Simulation summary

monoclinic iridium platinum nickel silicide Ir2PtNiSi4 (Pm) by PET-OMat-S (machine-learned potential) => Voigt–Reuss–Hill shear modulus 88.29 GPa, VRH-averaged elastic modulus E 229.8 GPa, Poisson's ratio νH in the Hill approximation 0.301, longitudinal sound velocity vl (polycrystalline) 5.317 km s⁻¹, polycrystalline shear wave velocity 2.837 km s⁻¹, Debye temperature derived from elastic moduli 389.6 K